DFT (r2SCAN) gives an O atom (bonded to 2 In and 1 Ga; 3.36 Å from the defect) (the higher in coupling of 2 such) at interstitial H (charge +1; as a hydroxyl; nearest metals Zn at 2.4 Å, Zn at 2.4 Å, In at 2.5 Å, Ga at 2.6 Å and Ga at 2.9 Å) in amorphous InGaZnO4 quenched at 3 K/ps (remark: such values missed their lab check; a learned potential made the glass; includes a lasting rearrangement of the glass) a ¹⁷O quadrupolar coupling constant C_Q of 4.66 MHz and a quadrupolar asymmetry parameter ηQ of 0.15.
LAK on r2SCAN geometries gives an O atom (bonded to 2 Ga at 1.79 to 1.81 Å) in amorphous In-Ga-Zn-O (In:Ga:Zn = 1:2:1) (melt-quench model no. 4, without defects) (remark: such values missed their lab check; a learned potential made the glass) a ¹⁷O quadrupolar coupling constant C_Q of -5.65 MHz.